First-principles data

Crystal	Space group	Case	Theory	Result
monoclinic Ti4CoAl3(010) surface	Cm, monoclinic	7.5 Å film	rev-vdW-DF2	mean density of states in a window of roughly ±0.2 eV centred on E_F 1.135 states/eV per atom
orthorhombic BaAg5Ga2	Immm, orthorhombic	-	r2SCAN	lattice parameter along the a axis 4.325 Å; b 7.551 Å; unit cell dimension c 10.49 Å; mass density 7.909 g/cm³; mean NN distance 2.716 Å; separation of the closest pair of atoms 2.610 Å
trigonal RbLiSnCl6	P312, trigonal	-	SevenNet-0 (machine-learned potential)	G_VRH 6.14 GPa; Hill Young's modulus E_H 16.08 GPa; C11 27.25 GPa; C12 11.62 GPa; C13 9.17 GPa; C33 16.54 GPa
tetragonal KLaTi2O6	P4/mmm, tetragonal	substitutional Hf impurity at the Ti site, 1 in 8	r2SCAN	lattice parameter along the a axis 3.928 Å; unit cell dimension c 7.900 Å; avg. dopant–NN distance (6 neighbors) 2.041 Å; volumetric strain based on volume per atom 1.907 %